Simulation summary

r²SCAN with HSE06 band edges predicts that Ge$_\text{As}$ in As$_2$Ba$_3$O$_{16}$P$_4$ (C2/c) (at the chemical potential limit most favorable to the defect) has a defect formation energy ΔH$_D$,q (q = +1, E$_F$ = E$_V$) of -0.57 eV. r²SCAN with HSE06 band edges gives Co$_\text{In}$ in ordered In$_{1.5}$Al$_{0.5}$O$_3$ (R$\bar{3}$) (at the chemical potential limit most favorable to the defect) (remark: further charges may be stable) a defect formation energy ΔH$_D$,q (q = +4, E$_F$ = E$_V$) of 0.11 eV and a defect formation energy ΔH$_D$,q (q = +3, E$_F$ = E$_V$) of -0.14 eV. r²SCAN with HSE06 band edges predicts that W$_\text{Nb}$ in Nb$_2$O$_{15}$P$_4$ (P2$_1$) (lattice site 2a (0.22 0.98 0.9), growth environment most favourable for its incorporation) (remark: further charges may be stable) has a defect formation energy ΔH$_D$,q (q = +1, E$_F$ = E$_V$) of -3.60 eV and a defect formation energy ΔH$_D$,q (q = 0, E$_F$ = E$_V$) of 0.06 eV. r²SCAN with HSE06 band edges predicts that Gd$_\text{Pd}$ in CuPdS$_3$Sb (P2$_1$2$_1$2$_1$) (at the chemical potential limit most favorable to the defect) (remark: further charges may be stable) has a defect formation energy ΔH$_D$,q (q = +1, E$_F$ = E$_V$) of 1.37 eV.